Task: estimate the r2SCAN result for ZrTaHf₂ [Fm3̄m].
Answer: volume 21.0 Å^3/atom

Q: What does OFR2 give for SnGe₂Si₅ [Pmm2]?
A: The volume is 22.1 Å^3/atom.

Task: estimate the PBEsol result for rutile tin dioxide [P4₂/mnm] (-1% [001] uniaxial strain).
Answer: energy relative to the unstrained structure 1.219 meV per atom and uniaxial stress (+ tensile, − compressive) -3.088 GPa

Q: What does TM give for famatinite Cu₃SbS₄ [I4̄2m] (+0.8% biaxial strain parallel to (100))?
A: The electronic density of states near the Fermi level (within about 0.2 eV) is 0.173 states/eV per atom.

Task: estimate the r2SCAN result for dinickel boride [C2/m].
Answer: electronic density of states near the Fermi level (within about 0.2 eV) 0.445 states/eV per atom

Q: What does OFR2 give for RbGeP [R3m]?
A: The ΔH_f is -0.30 eV per atom.

Q: What does DD-r²SCANH+SOC give for Zn₅S₂SeTe₂ [Cm] (-2% biaxial strain parallel to (001))?
A: The theoretical energy band gap is 2.23 eV.

Task: estimate the PBEsol result for Mn₂Fe₂HfZrSi₄ [C222].
Answer: lowest zone-center optical phonon frequency (negative if imaginary) 99.96 cm⁻¹

Q: What does rev-vdW-DF2 give for IrAg2CuAl4 [P3m1] (+1.6% uniaxial strain along [11-20])?
A: The electronic density of states near the Fermi level (within about 0.2 eV) is 0.237 states/eV per atom.

Q: What does PBEsol give for Ac2PH2Br [P-3m1]?
A: The mean electronic dielectric constant ε_∞ is 7.844 and the long-wavelength refractive index n_∞ averaged over polarisation directions is 2.801.

Task: estimate the r²SCAN+D3(BJ)-ATM result for ScPd4AlGa2 [P4/mmm].
Answer: electronic density of states near the Fermi level (within about 0.2 eV) 0.404 states/eV per atom

As measured, unstrained GaN (zincblende, F-43m) has a band gap of 3.3 eV (0 K).
Task: estimate the RS-DDH result for zincblende gallium nitride (+1% biaxial strain parallel to (110)).
Answer: theoretical lowest direct band-gap energy E_dir 2.879 eV